First-principles data

Calculations on the (010) surface of Sc<sub>3</sub>IrO (Cmcm, No. 63) with DFT-r2SCAN yield a surface energy per unit area of 1.27 J/m^2.

Calculations on the (211) surface of Ca<sub>3</sub>Zn<sub>3</sub>Te<sub>2</sub>O<sub>12</sub> garnet with DFT-r2SCAN (remark: may be polar) yield a surface energy per unit area of 1.51 J/m^2.

With DFT-r2SCAN, we obtain for the (210) surface of NaBaPd (Pnma) a surface energy per unit area of 0.43 J/m^2.

With DFT-r2SCAN, we obtain for the (010) surface of Ti5B6 (Cmmm) a surface energy per unit area of 2.18 J/m^2.

With r2SCAN+rVV10, we obtain for the (11-1) surface of LaSCl (P2<sub>1</sub>/c, No. 14) (remark: perhaps lowered by a distortion) a surface energy per unit area of 0.51 J/m^2.

Calculations on the (210) VReSi4 surface (P2_1/m, no. 11) with DFT-r2SCAN yield a surface energy per unit area of 2.32 J/m^2.

With r2SCAN+rVV10, we obtain for the (0001) surface of PbSbTeSeI (R-3m, No. 166) a surface energy per unit area of 0.12 J/m^2.

With DFT-r2SCAN, we obtain for the (110) surface of ordered Cd<sub>0.25</sub>Zn<sub>0.75</sub>O (Pmn2<sub>1</sub>, No. 31) a surface energy per unit area of 1.07 J/m^2.

Calculations on the (001) surface of LaSc2S4 (Cmcm) with DFT-r2SCAN yield a surface energy per unit area of 0.80 J/m^2.

Calculations on the (01-18) surface of Nb<sub>5</sub>WOs<sub>2</sub> (R-3m, No. 166) with DFT-r2SCAN yield a surface energy per unit area of 2.86 J/m^2.

With DFT-r2SCAN, we obtain for the (203) surface of Zr<sub>7</sub>N<sub>9</sub> (C2/m, No. 12) a surface energy per unit area of 1.98 J/m^2.

Calculations on the (011) surface of ZrMo3N6 (Pmn21) with DFT-r2SCAN yield a surface energy per unit area of 2.60 J/m^2.